Simulation summary

When F on O's site next to interstitial F in monoclinic HfO2 (P21/c) (charge +1, spin 1/2, on the O site with 3 Hf at a mean 2.08 Å, about C1 symmetry, nucleus: Hf with 6 O at 2.04 to 2.22 Å and 2 F at 2.22 to 2.43 Å, 2.21 Å from the atom with the most spin) is calculated with HSE06 (remark: a lower, rearranged state exists; the isotropic part lacks core polarization), the principal ¹⁷⁷Hf hyperfine value (smallest in size) is -6.86 MHz, the principal ¹⁷⁷Hf hyperfine value (middle in size) is -9.38 MHz and the principal ¹⁷⁷Hf hyperfine value (largest in size) is -10.0 MHz.